DFT results

Q: What does GGA-PBEsol give for the band of the O-H stretch of OH bonded to Hf (the 3rd highest in wavenumber of 3 such; one mode per cell) at the reacting site before the step Hf-O-H* + TiCl4 → Hf-O-TiCl3* + HCl (earlier: HfCl4 binds at O-H and loses Cl as HCl, then H2O replaces the grafted group's Cl with OH, releasing HCl (three times)) on α-cristobalite SiO2(101) with a single-silanol density of 4.9 nm⁻² (1.6 nm² cell) (remark: not checked against measurements; rough, from few k-points)?
A: The per-cell infrared absorption intensity summed over x and y in the surface plane is 51 km/mol.